DFT results

Calculations on CaMgCl4 (C2/m) (+2% uniaxial strain along [010]) with PET-OMAD-S+D3(BJ) (machine-learned potential) (remark: without LO-TO splitting) yield a highest-frequency Γ mode without LO–TO splitting of 323 cm⁻¹.